First-principles data

## MnLi2NaH6 (R3, #146)
r²SCAN results
number of 3d electrons per manganese atom in filled states: 5.8
mean energy of the filled manganese 3d states measured from the valence band edge: -2.69 eV
number of 1s electrons per hydrogen atom in filled states: 1.4
mean energy of the filled hydrogen 1s states measured from the valence band edge: -4.35 eV

## CrUP (P21/m, #11)
r²SCAN results
DOS(EF): 0.68 per eV per atom